Simulation summary

r2SCAN run on Ba2CuSbO6 in I4/mmm finished: ωp = 0.33 eV, Fermi-surface rms average of vF = 1.09 ×10⁵ m/s, ρ0 × λ = 521 ×10⁻¹⁶ Ω m², minimum unscreened plasma frequency = 0.32 eV, max. plasma freq. = 0.34 eV, resistivity–mean free path product along the best axis = 490 ×10⁻¹⁶ Ω m²